Crystal, Space group, Case, Theory, Remark, Result
fluorine-terminated m-HfO₂(1̄11) with a F surface density of 18.3 nm⁻², -, "reaction Hf(OCH3)2* + F* + CH3OH(g) → Hf(OCH3)3* + HF(g) at a top Hf atom (originally bonded to 6 F; already out on the surface, 6.3 Å from its lattice site), surface: rebuilt, cell area: 1.31 nm²", HSE06-D3(BJ)//r²SCAN+rVV10, "not checked against measurements; includes a rearrangement of the surface; the surface has many rebuilt forms, and lower ones may exist; the surface is metastable, as it has a lower form", ligand uptake energy (negative = exothermic) 0.16 eV
initially bare Si-Co-Si-trilayer-terminated CoSi₂(111) after adsorption of 8.2 Br per nm², -, "periodic surface cell, 1.10 nm² in area", rev-vdW-DF2//r²SCAN+rVV10, -, "work function 5.51 eV; modification-induced work function change, ΔΦ 0.21 eV"
Si₄O₅N₂ glass, -, "reaction Si-O + HCl → Si-Cl + H-O of one molecule with one Si-O bond, one bond chosen as representative, 1.64 Å long, coordination 3 O + 1 N at the attacked Si and 2 Si at the leaving O, angle at that O 117°", r²SCAN on r²SCAN+rVV10 geometries, not checked against measurements; a learned potential made the glass, ΔE(free molecule + empty glass → pre-reaction complex) 1.18 eV
perovskite SrHfO₃:Ce (1 Ce_Hf per 8 f.u.), -, "sp. gr. P1̄, zero-stress lattice held fixed, one domain at 0 K, pseudocubic a, b, c from shortest to longest", r²SCAN+rVV10 with PBEsol's Born charges and ε∞, this method missed its lab check, average static dielectric constant 29.1; static dielectric tensor component εaa 31.1; static permittivity in the b direction 27.7; static relative permittivity along the c axis 28.5
intralayer interstitial Al in free-standing monolayer MoSe₂ (2H phase), -, -, rev-vdW-DF2, the same atoms are lower as another defect; not checked against measurements, neutral-state formation energy with face-centred cubic aluminum as the reference phase 3.77 eV
amorphous In-Ga-Zn oxide (In:Ga:Zn = 2:1:1), -, "Zn atom (bonded to 4 O; to 5 O without the defect; 2.19 Å from the defect) at an O vacancy holding one H (charge -1; as H on metal; the missing O was bonded to 3 In and 1 Zn; nearest metals In at 1.8 Å, In at 2.1 Å, Zn at 2.2 Å, In at 2.3 Å and Ga at 3.2 Å)", DFT-r2SCAN, "not checked against measurements; a learned potential made the glass; it may ionize in a larger cell; metals trap two of the electrons, and in HSE06 such forms are almost never as stable as charge +1; without the cell's charged background, about 0.2 eV higher per unit of positive charge; with the core hole its sign may differ", initial-state contribution to the Zn 1s binding energy shift from the average over Zn atoms in the defect-free film 0.17 eV; defect-induced initial-state shift in the Zn 1s binding energy of the same atom 0.59 eV
hexagonal La₂O₃, -, "point defect Sn_La, charge 0, spin 1/2, about C3v symmetry, nucleus: O with 4 La at 2.36 to 2.47 Å, 3.95 Å from the atom with the most spin", DFT-HSE06, this charge is never the stable one, ¹⁷O A-tensor eigenvalue of smallest magnitude -1.32 MHz; ¹⁷O principal hyperfine coupling constant (middle by magnitude) -1.32 MHz; ¹⁷O A-tensor eigenvalue of largest magnitude -6.39 MHz; core-polarization contribution to the ¹⁷O isotropic hyperfine coupling constant 1.30 MHz
amorphous InGaZnO₄ with 6.9 OH/nm², -, "band of the skeletal bend at C bonded to three C and N (mixed with the rock of CH3 bonded to C; the highest in wavenumber of 3 such; one mode per cell) at the reacting site before the step O-SiH2(NHtBu)* + H2O → O-SiH2(OH)* + tBuNH2 (earlier: SiH2(NHtBu)2 binds at O-H and loses NHtBu as tBuNH2), computational cell 1.2 nm² in area", rev-vdW-DF2, "not checked against measurements; one small patch, and a learned potential made the glass", out-of-plane IR intensity per cell 0.1 km/mol
Rh(acac)3(ads) → Rh(acac)2(ads) + acac(ads) on CO-precovered Rh(111) (3.8 CO/nm²), -, "1.57 nm² cell, acac: acetylacetonate", harmonic transition-state theory on r²SCAN+rVV10//rev-vdW-DF2, "the same calculation in rev-vdW-DF2 missed its lab check on clean surfaces' barriers; the energy of spin polarization is rev-vdW-DF2's; any barrier to entering the layer is left out; DFT didn't follow the whole path; the slab's lower magnetic state isn't used; may be too fast, as any rise to the separated fragments isn't counted", "log10 of the reactive sticking coefficient at 300 °C, neglecting site blocking by the layer 0.0"
MoSi₂, "I4/mmm, tetragonal", "(001) cleavage through a layer of substitutional Ru on Mo sites, C11b structure, 2.44 Ru per nm² or 1 per 4 primitive cells of the plane, charge-neutral cell, cleaved between atomic planes 1.33 Å apart, Si-terminated on both sides", DFT-r2SCAN, -, decohesion stress at 0.25 Å opening without atomic relaxation 27.1 GPa; decohesion stress at 0.45 Å opening without atomic relaxation 34.1 GPa; decohesion stress at 0.56 Å opening without atomic relaxation 34.8 GPa; decohesion stress at 0.65 Å opening without atomic relaxation 34.4 GPa; decohesion stress at 0.9 Å opening without atomic relaxation 30.1 GPa; decohesion stress at 1.4 Å opening without atomic relaxation 16.2 GPa
one oxygen atom on free-standing monolayer hexagonal BN with a four-atom pore made by removing one B and its three neighbours, -, -, r²SCAN+rVV10, "r2SCAN+rVV10 missed the one such barrier measured; the atom falls into the opening, which then holds it; leaving the opening costs more", penetration barrier through the sheet from the landing site 0.00 eV
ruthenium interstitial in amorphous ZrSiO₄, -, "q = +1 e, averaged over the simulation cells", DFT-r2SCAN, a learned potential made the glass, Bader charge of Ru at the transition state of migration 0.77 e; saddle-point net spin moment for migration 1 Bohr magnetons; dNN(Ru) at the migration transition state 1.96 Å; strain energy of the amorphous host at the migration saddle point 2.00 eV
surface-hydroxylated m-HfO₂(001) (7.6 OH_br/nm²), -, "C atom (in C9H24HfN3; bonded to 3 H and N; one of 3 alike) of the adsorbed product of the step O-H* + Hf(NEtMe)4 → O-Hf(NEtMe)3* + HNEtMe, surface coverage 0.95 nm⁻²", HSE06 ΔSCF on r²SCAN+rVV10 geometries, not checked against measurements; the product may have lower forms, "C 1s CLS referenced to C bonded to 3 H and N in free Hf(NMeEt)4, average of 4 like atoms -0.66 eV"
MgO, "Fm3̄m, cubic", "Ga_Mg-Ga_Mg associate, charge +1, spin 1/2, about C2v symmetry, nucleus: Mg with 6 O at 2.05 to 2.13 Å, 4.32 Å from the atom with the most spin, mean of 2 alike", DFT-HSE06, this charge is never the stable one; the isotropic part lacks core polarization, isotropic HFCC of magnesium-25 -6.87 MHz; anisotropic ²⁵Mg hyperfine coupling constant b (A∥ = a + 2b) -0.30 MHz
dissociation of adsorbed HCOOH into adsorbed COOH and H on Ru(0001) with 1.9 preadsorbed Cp ligands per nm², -, slab area 1.59 × 10⁻¹⁴ cm² per cell, RPBE//rev-vdW-DF2, not checked against measurements, reaction energy at infinite separation of the adsorbed species -0.70 eV
beta-Ga₂O₃, -, "F_O-Vac_Ga associate, CN(Ga site) = 4 O at 1.84 Å on average, CN(O site) = 3 Ga at 1.91 Å on average, total moment 3 μ_B in the +1 charge state and 2 μ_B in the 0 charge state, using the metastable structure of the 0 charge state", HISS, the spin is unsure; such values missed their lab check, vertical emission energy for radiative capture of an electron by the defect in charge state +1 2.13 eV; vertical photoionization energy for electron emission from charge state 0 5.09 eV
F-covered Si(100)-p(2×1) with all dimers doubly occupied (one F per dimer Si), -, "C atom (bonded to 3 H and N; C-N 1.47 Å; one of 3 alike) of intact adsorbed HfCp(NMe2)3, surface coverage 0.85 nm⁻²", r²SCAN ΔSCF on r²SCAN+rVV10 geometries, "not checked against measurements; partly dissociated, with a bond stretched by over 18%; at best metastable, as a reacted form is lower", "C 1s BE shift with respect to C attached to 3 H and one N in the free CpHf(NMe2)3 molecule 0.56 eV; initial-state term of the carbon 1s core-level shift (CLS), taking carbon bonded to 3 H and N in an isolated (C₅H₅)Hf[N(CH₃)₂]₃ molecule as zero 2.10 eV; electronic relaxation component of the C 1s core-electron binding energy (CEBE) shift from C coordinated by 3 H and one N in gas-phase (C5H5)Hf[N(CH3)2]3 -1.54 eV"
hydroxylated wurtzite ZnO(0001) (5.6 bridging OH per nm²) with adsorbed ClF₃, -, "undissociated, 0.92 molecules/nm²", HSE06-D3//r²SCAN+rVV10, "not checked against measurements; partly dissociated, with a bond stretched by over 18%; the slab has an unscreened polarization field; at best metastable, as a reacted form is lower in r2SCAN+rVV10; a bond of the surface opens", "energy of adsorption, negative when adsorption is favorable -1.80 eV"
V₂N, "P3̄1m, trigonal", "sodium diffusing by the vacancy mechanism, occupying the V lattice site, associated with a missing V atom", DFT-r2SCAN, -, "Bader charge of Na in the lowest-energy configuration 0.78 e; m_Na, lowest-energy state 0 Bohr magnetons; relaxation volume Ω_rel of the lowest-energy state -0.4 Å³; shortest Na-N distance in the lowest-energy state 2.20 Å; shortest Na-V distance in the lowest-energy state 2.58 Å"
reaction AlCl* → Al* + Cl* on Al/Rh-terminated RhAl(110) precovered with 5.9 Cl per nm², -, slab area 1.01 × 10⁻¹⁴ cm² per cell, r²SCAN+rVV10//rev-vdW-DF2, this method puts whole depositions too far uphill; an adsorbed state may be short-lived, reaction energy at infinite separation of the adsorbed species 1.45 eV
ZrC, "Fm3̄m, cubic", "point defect Y_Zr, chemical potentials bounded by the elemental phases or spontaneous vacancy formation, competing compounds not considered", RPBE on r²SCAN geometries, not checked against measurements, "defect formation energy of dissolved Y, Zr-rich chemical potentials, bulk Y reference 0.80 eV; defect formation energy of dissolved Y, C-rich chemical potentials, bulk Y reference -0.07 eV"
wurtzite GaN, -, "Al_Ga-Fe_Ga associate, charge 0, spin 5/2, about C1 symmetry, nucleus: Ga with 4 N at 1.94 to 1.96 Å, 3.17 Å from the atom with the most spin", DD-PBE0 on HSE06 geometries, -, ⁶⁹Ga quadrupolar coupling constant CQ 4.08 MHz; ∫(ρ↑ − ρ↓) dV over the atom's Voronoi cell 0.009 electrons
amorphous In-Ga-Zn-O (In:Ga:Zn = 1:2:1), -, metal with a share of the trapped electrons at interstitial H (charge -1; with two electrons trapped on metals), DFT-r2SCAN, such values missed their lab check; a learned potential made the glass; some sites may ionize in a larger cell; most sites include a lasting rearrangement of the glass; most sites are probably less stable than at charge +1, "arithmetic mean of the unsigned ⁷¹Ga quadrupole couplings C_Q (eQV_zz/h) at 17 such gallium sites 20.6 MHz; ⁷¹Ga nuclear quadrupole coupling constant C_Q (smallest absolute value, 17 sites with Ga in that position) 8.0 MHz; ⁷¹Ga QCC magnitude (C_Q), max. of 17 sites where the metal is Ga 27.4 MHz; ⁷¹Ga NMR C_Q magnitude spread (1σ, 17 sites where that atom is Ga) 6.3 MHz"
TaN, "P6̄2m, hexagonal", "V_N–Br complex, bromine with 5 Ta and 6 N in its coordination shell", PBEsol on rescaled r²SCAN geometries, "not checked against measurements; the small cell strains the interstitial, raising its energy", "interstitial Br–vacancy binding energy without zero-point correction (positive = attractive) 3.46 eV; vacancy trap binding energy for the bromine interstitial (attraction positive, r2SCAN ZPVE included) 3.46 eV"
hydrogen interstitial (H_i) in a-In-Ga-Zn-O with In:Ga:Zn = 5:1:6, -, "number of atoms: 162, sample index: 6, Fermi level: CBM, reference: ½H₂", HISS, "a learned potential made the glass; the activation energy is too high, to judge by measurements", "E_f + Em (lowest formation energy, long-range migration barrier), q = +1 0.31 eV"
"a single Cl adatom on bare α-quartz SiO2(0001), closed by siloxane bridges", -, -, transition-state theory on PBEsol, "the same calculation in r2SCAN+rVV10 missed its lab check on barriers; the prefactor is assumed, and may be tenfold off", "surface-diffusion hop rate per path, second-lowest-barrier direction, 25 °C 6e+10 s⁻¹; surface-diffusion hop rate per path, second-lowest-barrier direction, 100 °C 1.9e+11 s⁻¹"
HCOOH* → CHOH* + O* on acac-precovered Mo(321) (1.8 acac/nm²), -, "1.67 nm² cell, acac: acetylacetonate", rev-vdW-DF2, this method missed its lab check on clean surfaces' barriers; the layer has a lower arrangement that the search missed, reaction barrier measured from the adsorbed reactant 0.58 eV; reverse activation barrier from the separately adsorbed products 1.71 eV
amorphous In-Ga oxide (In:Ga = 3:1), -, "O atom (bonded to 3 In at 2.05 to 2.12 Å), defect-free, quenched sample 8", HSE06 on r²SCAN geometries, such values missed their lab check; a learned potential made the glass, ¹⁷O quadrupolar coupling constant C_Q 5.65 MHz
4H-SiC, "P6₃mc, hexagonal", "Ga_Si-O_C associate, 4H polytype, charge 0, spin 1/2, on the hexagonal site of Si and the quasi-cubic site of C, about C1 symmetry, nucleus: O with 2 Si at 1.76 Å and 1 Ga at 2.15 Å, part of the defect, 2.45 Å from the atom with the most spin", DFT-HSE06, "the sign means little, as η is near 1", e²qQ/h for ¹⁷O -4.01 MHz; asymmetry parameter of the electric-field-gradient (EFG) tensor 0.93
hexagonal BN, -, "C_B-Si_B associate, charge state +1, C1 symmetry, experimental lattice parameters", RPBE, -, mean separation of the defect's carbon atom from 3 neighbouring nitrogen atoms 1.366 Å
amorphous InZnO_x (In/Zn = 1/3), -, "O atom (bonded to 2 In and 2 Zn; to 1 In and 2 Zn without the defect; 3.99 Å from the defect) at an O vacancy (charge +2; the missing O was bonded to 1 In and 3 Zn; nearest metals Zn at 2.1 Å, Zn at 2.1 Å, In at 2.5 Å, Zn at 2.8 Å and In at 3.3 Å)", DFT-r2SCAN, "such values missed their lab check; a learned potential made the glass; the sign means little, as η is near 1", ¹⁷O quadrupolar coupling constant C_Q 2.15 MHz; EFG tensor asymmetry 0.93
diamond (C), -, "S_C-S_C associate, charge +2, C3v symmetry, atom: the defect's S with the longer distance to its nearest C, with 3 C and 1 S as neighbours", DFT-r2SCAN, -, Einstein frequency along the stiffest axis (all other atoms fixed) 653 cm^-1; Einstein wavenumber along the intermediate principal axis (all other atoms fixed) 646 cm^-1; lowest vibrational wavenumber from the single-atom partial Hessian (all other atoms frozen) 545 cm^-1